When the (101) surface of Li2ZnSiTe4 [I-42m] is calculated with r²SCAN, the surface energy is 0.30 J/m².

We ran r2SCAN+rVV10 on the (101) surface of KTlGeTe5 [I4/mcm] (remark: perhaps lowered by a distortion) and found that its surface energy is 0.36 J/m².

When the (001) surface of AgIn2SbTe2 [I-4m2] is calculated with r2SCAN+rVV10 (remark: may be polar), the surface energy is 0.83 J/m².

We ran r2SCAN+rVV10 on the (110) surface of β-Mn-type Mo3Al2C and found that its surface energy is 2.51 J/m².

When the (10-1) surface of BiCu8In7Se8S8 [C2] is calculated with r²SCAN, the surface energy is 0.40 J/m².

When the (102) surface of CuAuInGaTe4 [I-4] is calculated with r2SCAN+rVV10, the surface energy is 0.44 J/m².

We ran r2SCAN+rVV10 on the (212) surface of Er2CuAl [P4/mmm] and found that its surface energy is 1.54 J/m².

When the (221) surface of Si(CN2)2 [Pn-3m] is calculated with r2SCAN+rVV10 (remark: may be polar), the surface energy is 1.32 J/m².

We ran r²SCAN on the (101) surface of Ca3Au [Pnma] and found that its surface energy is 0.61 J/m².

We ran r²SCAN on the (112) surface of ZrMoSi [Pnma] and found that its surface energy is 2.38 J/m².

We ran r²SCAN on the (151) surface of TaPd5 [Cmmm] and found that its surface energy is 1.77 J/m².

We ran r²SCAN on the (001) surface of Fe7Co4Ga [P-1] and found that its surface energy is 2.29 J/m².